DFT results

Task: estimate the PBE result for a neutral Ta antisite on the W site in W2TaN3 (P-6m2, hexagonal) (calculated in a cell of 24 atoms).
Answer: average outward movement of the atoms coordinating the defect site 0.003 Å and largest atomic shift in the host crystal 0.030 Å

Q: What does PBE give for a neutral Hf-on-Ti antisite (site 2 of 2) in HfTi3O8 (P-4m2) (48-atom cell)?
A: The average outward movement of the atoms coordinating the defect site is 0.081 Å and the largest atomic shift in the host crystal is 0.104 Å.

Task: estimate the PBE result for the neutral Ga vacancy (site 3 of 4) in Ga4AsSb3 (P3m1, trigonal) (calculated in a cell of 32 atoms).
Answer: average outward movement of the atoms coordinating the defect site -0.300 Å and largest atomic shift in the host crystal 0.359 Å

Task: estimate the PBE result for the neutral Pt vacancy (next to 4 Pd and 8 Pt) in PdPt6Li (P4/mmm, tetragonal) (calculated in a cell of 32 atoms).
Answer: average outward movement of the atoms coordinating the defect site -0.048 Å and largest atomic shift in the host crystal 0.102 Å

Task: estimate the PBEsol result for the neutral P vacancy in In2PAs (P-4m2, tetragonal) (calculated in a cell of 32 atoms).
Answer: average outward movement of the atoms coordinating the defect site -0.267 Å and largest atomic shift in the host crystal 0.289 Å

Q: What does rev-vdW-DF2 give for a neutral S vacancy (site 1 of 3) in Mo4S3Se4Te (P3m1) (36-atom cell)?
A: The average outward movement of the atoms coordinating the defect site is 0.032 Å and the largest atomic shift in the host crystal is 0.142 Å.

Q: What does PBEsol give for a neutral O vacancy (site 3 of 4) in ScInSi2O7 (C2) (33-atom cell)?
A: The average outward movement of the atoms coordinating the defect site is -0.338 Å and the largest atomic shift in the host crystal is 0.338 Å.

Task: estimate the PBE result for a neutral Ga vacancy in GaAl2PAs2 (Imm2) (30-atom cell).
Answer: average outward movement of the atoms coordinating the defect site -0.071 Å and largest atomic shift in the host crystal 0.146 Å

Task: estimate the r2SCAN result for the neutral As vacancy (site 2 of 4) in AlGa5As4Sb2 (P1, triclinic) (calculated in a cell of 24 atoms).
Answer: average outward movement of the atoms coordinating the defect site -0.186 Å and largest atomic shift in the host crystal 0.826 Å

Task: estimate the PBEsol result for a neutral Bi vacancy in Li3Bi (P63/mmc) (24-atom cell).
Answer: average outward movement of the atoms coordinating the defect site 0.054 Å and largest atomic shift in the host crystal 0.463 Å

Q: What does PBEsol give for the neutral Co vacancy (next to 8 Al, 1 Co and 1 Rh) in Al10Co3PtRh (Pm, monoclinic) (calculated in a cell of 30 atoms)?
A: The average outward movement of the atoms coordinating the defect site is -0.004 Å and the largest atomic shift in the host crystal is 0.081 Å.

Q: What does PBEsol give for a neutral Ga vacancy (4-fold site) in NaGa4 (I4/mmm) (25-atom cell)?
A: The average outward movement of the atoms coordinating the defect site is -0.055 Å and the largest atomic shift in the host crystal is 0.071 Å.